DFT results

Q: What does r²SCAN+SOC give for the (010) surface of ThWB4 (Cmmm) (9.6 Å film)?
A: The density of states within about 0.2 eV of the Fermi level is 0.341 states/eV per atom.

Q: What does PBE+D3(BJ) give for a two-dimensional crystal of BiLiCl₄ (C2/m) (2-layer)?
A: The cleavage energy is 0.19 J/m2.

Task: estimate the DFT (PBEsol) result for a neutral missing In atom (VIn) (site 1 of 2) in AlInAs₂ (R3m) (32-site supercell).
Answer: mean outward shift of the defect site's first shell of neighbours -0.338 Å and largest shift of a host atom 0.407 Å

Q: What does DFT (PBEsol) give for the t-ZrO₂(100) surface (d_slab = 10.8 Å)?
A: The surface energy is 1.18 J/m2.
When ZrO2 (tetragonal, P42/nmc) is measured, the mean surface energy is 0.9 J/m² (nanostructure, surface enthalpy, nanocrystalline samples, area from XRD crystallite size, oxide melt solution calorimetry).

Task: estimate the DFT (PBEsol) result for Ni₇Co₂Mn₃ (P2/m).
Answer: net magnetic moment 1.11 μB/atom

Task: estimate the rev-vdW-DF2 result for Sn₂ZrSe₆ (C2/m).
Answer: computed band gap 0.00 eV

Q: What does DFT (PBEsol) give for zinc-blende SnGe?
A: The volume is 28.5 Å³/atom.

Task: estimate the DFT (PBE) result for CoPtOSe (R3m) (remark: doubtful).
Answer: density of states within about 0.2 eV of the Fermi level 0.450 states/eV per atom

Q: What does DFT (PBEsol) give for the Ti₄ZrN₅(100) surface (C2/m) (d_slab = 13.1 Å)?
A: The mean distance to the nearest neighbour is 2.024 Å, the distance between the film's outermost nuclei is 11.93 Å and the shortest distance between two atoms is 1.887 Å.

Task: estimate the DFT-LDA result for a neutral missing Mo atom (VMo) (site 1 of 2) in MoN (P6₃/mmc) (32-site supercell, μ_N at the N-rich limit) (remark: doubtful: it includes the strain energy of another functional's geometry).
Answer: formation energy 0.37 eV

Task: estimate the DFT (PBE) result for Te at the Se position (TeSe) in rock-salt YSe (1 out of 16).
Answer: substitution energy 1.10 eV

Q: What does DFT (PBEsol) give for chalcopyrite CdGeAs₂ (I-42d)?
A: The formation energy is -0.05 eV/atom.
In experiments on CdGeAs2 (I-42d), the formation enthalpy is -64.8 kJ/mol, or -0.168 eV/atom.

Task: estimate the HSE06@PBE result for the GeSi₂(001) surface (C2/c) (9.7 Å thick hydrogen-passivated film).
Answer: computed band gap 1.40 eV

Q: What does r2SCAN meta-GGA give for the CsCNS(100) surface (Pnma) (d_slab = 8.2 Å)?
A: The mean distance to the nearest neighbour is 1.795 Å, the distance between the film's outermost nuclei is 7.590 Å and the shortest distance between two atoms is 1.185 Å.

Task: estimate the DFT (PBEsol) result for the (11-20) surface of InAlPAs (P3m1) (4.1 Å film).
Answer: surface energy 0.54 J/m2

Task: estimate the DFT (PBEsol) result for VTa₃O₁₀ (Amm2).
Answer: lattice constant a 7.010 Å, lattice constant b 7.033 Å and lattice constant c 9.287 Å